Mo$_4$Se$_4$Te$_3$S, sheet by DFT (PBEsol) (remark: doubtful: it includes the strain energy of another functional's geometry) -> E$_{mix}$ (reference: MoSeTe and MoSeS sheets of the same type) 17.66 meV atom⁻¹
Mo$_4$Se$_4$TeS$_3$, sheet by SevenNet-l3i5 (machine-learned potential) -> E$_{mix}$ (reference: MoSeTe and MoSeS sheets of the same type) -5.413 meV atom⁻¹